Q: What does PBEsol on r2SCAN geometries give for N on C's site at the extrinsic stacking fault on (111) in SiC (F-43m) (charge +1) (remark: not checked against measurements)?
A: The dopant segregation energy at the site closest to the fault plane, taken from the side of the polar fault with the lower dopant energy, negative values meaning segregation is favored is 0.163 eV and the dopant segregation energy at the most favorable site near the fault, taken from the side of the polar fault with the lower dopant energy, negative values meaning segregation is favored is 0.040 eV.

Task: estimate the r²SCAN result for Pd on Ru's site at the coherent twin boundary on (10-11) in Ru (P63/mmc) (remark: not checked against measurements).
Answer: segregation energy at the smaller site in the fault plane (negative = bound) -0.045 eV and segregation energy at the lowest-energy site near the fault (negative = bound) -0.095 eV

Task: estimate the PBEsol on r2SCAN geometries result for Te solute atom at an O lattice site near the I1 SF on (0001) of ZnO (P6₃mc) (charge state 0) (remark: not checked against measurements).
Answer: ΔE_seg (site adjacent to the fault plane, nearest position, negative = segregation favored) -0.058 eV and segregation energy at the lowest-energy site near the fault (negative = bound) -0.089 eV

Q: What does HSE06 on r2SCAN geometries give for As on Al's site at the I2 stacking fault on (0001) in AlN (P63mc) (charge 0) (remark: not checked against measurements; a lower structure may be missing)?
A: The ΔE_seg (site adjacent to the fault plane, nearest position, negative = segregation favored) is -0.457 eV.

Q: What does RPBE on r2SCAN geometries give for Cu substituting for Mo at the (110) stacking fault in MoSi₂ (I4/mmm) (1/4[11̄1] translation across the fault plane) (remark: not checked against measurements)?
A: The ΔE_seg (site adjacent to the fault plane, nearest position, negative = segregation favored) is 0.616 eV and the segregation energy at the lowest-energy site near the fault (negative = bound) is -0.151 eV.

Task: estimate the r2SCAN (VASP) result for Na occupying an interstitial site at an APB on the (110) plane of GaP (F4̄3m) (with an in-plane translation away from the ideal structure, q = +1) (remark: not checked against measurements).
Answer: segregation energy at the lowest-energy site in the fault (negative = bound) -0.030 eV and segregation energy at the lowest-energy site near the fault (negative = bound) -0.103 eV

Task: estimate the r²SCAN result for Si replacing Hf at the I_2 fault, (0001) plane, in Hf (P6₃/mmc) (remark: not checked against measurements).
Answer: ΔE_seg (site adjacent to the fault plane, nearest position, negative = segregation favored) -0.307 eV

Task: estimate the HSE06 on r2SCAN geometries result for Sc replacing Ga at the I_2 fault, (0001) plane, in GaN (P6₃mc) (charge state 0) (remark: not checked against measurements).
Answer: ΔE_seg (site adjacent to the fault plane, nearest position, negative = segregation favored) 0.095 eV and segregation energy at the lowest-energy site near the fault (negative = bound) 0.008 eV

Task: estimate the rev-vdW-DF2 result for a single C-for-Co substitution 0.9 Å under the mixed Co–Si termination of CoSi(100) (C moves off-site on relaxation) (remark: this method missed its lab check on pure metals; reference state: run without spin, though it may be magnetic).
Answer: segregation energy E_seg with respect to the same type of site at a depth of 4.3 Å (negative if this site is favoured) -1.50 eV

Q: What does r²SCAN give for Pt_Rh at the (110) APB in RhAl (Pm3̄m) (shift vector 1/2[11̄1], laterally offset from the ideal fault structure) (remark: not checked against measurements)?
A: The ΔE_seg (site adjacent to the fault plane, nearest position, negative = segregation favored) is -0.758 eV.

Task: estimate the PBEsol on r2SCAN geometries result for Ge substituting for Al at the (111) superlattice intrinsic stacking fault (SISF) in Al₃Sc (Pm3̄m) (1/3[1̄1̄2] translation across the fault plane) (remark: not checked against measurements).
Answer: ΔE_seg (site adjacent to the fault plane, nearest position, negative = segregation favored) -0.047 eV

Q: What does PBEsol on rescaled r2SCAN geometries (VASP) give for Pb_Ag at the (111) intrinsic stacking fault in Ag (Fm3̄m) (remark: not checked against measurements)?
A: The ΔE_seg (site adjacent to the fault plane, nearest position, negative = segregation favored) is -0.060 eV.